r2SCAN+rVV10 gives cubic TiIr₃(110) on rhombohedral GeSb₂Te₄(0001) a shortest distance across of 2.64 Å and an interface dipole of 0.454 eV.
r2SCAN+rVV10 predicts that cubic Rh(100) on orthorhombic PdS₂(001) has a shortest distance across of 2.18 Å and an interface dipole of 0.382 eV.
r2SCAN+rVV10 predicts that cubic K(100) on orthorhombic Ba₂PdF₆(100) has a shortest distance across of 2.33 Å and an interface dipole of -2.87 eV.
r2SCAN+rVV10 predicts that cubic NiAl(110) on hexagonal K₃P(101̄0) has a shortest distance across of 3.05 Å and an interface dipole of 2.88 eV.
r2SCAN+rVV10 predicts that orthorhombic Y₃Ge₅(011) on cubic ZnAl₂O₄(100) has a shortest distance across of 2.01 Å.
r2SCAN+rVV10 gives tetragonal TaO₂(100) on rhombohedral ZnSnF₆(011̄2) a shortest distance across of 2.01 Å and an interface dipole of -0.922 eV.
r2SCAN+rVV10 predicts that tetragonal Ni₃P(101) on rhombohedral MgTiO₃(0001) has a shortest distance across of 1.94 Å and an interface dipole of 1.26 eV.
r2SCAN+rVV10 gives cubic Au(111) on hexagonal SrAs(101̄0) a shortest distance across of 2.55 Å and an interface dipole of 2.50 eV.
r2SCAN+rVV10 gives trigonal HfS₂(0001) on 4H SiC(0001)A a shortest distance across of 2.34 Å.
r2SCAN+rVV10 gives rhombohedral Ni₃S₂(011̄2) on cubic LuN(100) a shortest distance across of 1.85 Å and an interface dipole of 1.84 eV.
r2SCAN+rVV10 predicts that cubic ZnS(110) on cubic Cu₂O(110) has a shortest distance across of 2.02 Å.
r2SCAN+rVV10 gives hexagonal Ti(101̄1) on orthorhombic BaMgF₄(010) a shortest distance across of 2.08 Å and an interface dipole of 1.82 eV.
r2SCAN+rVV10 gives cubic Cu(110) on orthorhombic Na₂PtO₂(001) a shortest distance across of 2.08 Å and an interface dipole of 2.54 eV.
r2SCAN+rVV10 predicts that cubic TiC(100) on rhombohedral CaCN₂(112̄0), coincidence cell 2 has a shortest distance across of 2.37 Å and an interface dipole of 1.58 eV.
r2SCAN+rVV10 predicts that P4/mbm Ta3B2(100) on P63/mmc LaSeF(10-10) has a shortest distance across of 2.05 Å and an interface dipole of 0.649 eV.
r2SCAN+rVV10 gives orthorhombic TiB(101) on hexagonal AlN(101̄0) a shortest distance across of 2.14 Å and an interface dipole of 0.773 eV.
r2SCAN+rVV10 predicts that cubic Ta(110) on orthorhombic DyCl₃(010), coincidence cell 2 has a shortest distance across of 2.56 Å and an interface dipole of 1.09 eV.
r2SCAN+rVV10 gives I4/mmm TiAl3(001) on I-4 ZnGa2Se4(100) a shortest distance across of 2.56 Å and an interface dipole of -1.22 eV.
r2SCAN+rVV10 predicts that hexagonal Tm(0001) on rhombohedral AgScO₂(011̄2) has a shortest distance across of 2.09 Å and an interface dipole of -0.582 eV.
r2SCAN+rVV10 predicts that R-3 Mo3Te4(10-11) on Pmc21 ScAlN2(010) [wurtzite (10-10)] has a shortest distance across of 2.08 Å and an interface dipole of 1.89 eV.
r2SCAN+rVV10 gives cubic Ag(110) on rhombohedral KTbS₂(101̄4) a shortest distance across of 2.57 Å and an interface dipole of 1.24 eV.
r2SCAN+rVV10 predicts that Cmmm Ta5B6(010) on I41/a CaMoO4(001) has a shortest distance across of 1.46 Å.
r2SCAN+rVV10 gives cubic Ag(110) on cubic NbFeSb(110) a shortest distance across of 2.57 Å and an interface dipole of -0.0187 eV.
r2SCAN+rVV10 gives cubic Mo(110) on orthorhombic BaSi₂O₅(100), coincidence cell 2 a shortest distance across of 2.30 Å and an interface dipole of 3.51 eV.
r2SCAN+rVV10 predicts that P6/mmm HfB2(10-11) on P63/mmc WSe2(0001) has a shortest distance across of 2.84 Å and an interface dipole of 0.176 eV.
r2SCAN+rVV10 predicts that cubic Ag(100) on cubic SrS(100) has a shortest distance across of 2.79 Å and an interface dipole of 1.54 eV.
r2SCAN+rVV10 gives tetragonal Hf₃Si₂(110) on orthorhombic Ca₂Si(001) a shortest distance across of 2.39 Å and an interface dipole of 1.89 eV.
r2SCAN+rVV10 predicts that C2/m Sc2Si2O7(010) on Fd-3m Si(111), fit 3 has a shortest distance across of 1.72 Å.
r2SCAN+rVV10 gives hexagonal MoP(101̄1) on hexagonal Al₅C₃N(0001) a shortest distance across of 2.35 Å and an interface dipole of 1.03 eV.
r2SCAN+rVV10 predicts that hexagonal Re(0001) on tetragonal Ca₄Bi₂O(001) has a shortest distance across of 2.93 Å and an interface dipole of 2.13 eV.
r2SCAN+rVV10 predicts that P63/mmc Hf(10-11) on P-6m2 GaSe(0001), fit 2 has a shortest distance across of 2.62 Å and an interface dipole of -0.632 eV.
r2SCAN+rVV10 predicts that tetragonal TiAlN₂(001) [rock salt (100)] on orthorhombic ZrO₂(110) has a shortest distance across of 1.89 Å and an interface dipole of -0.968 eV.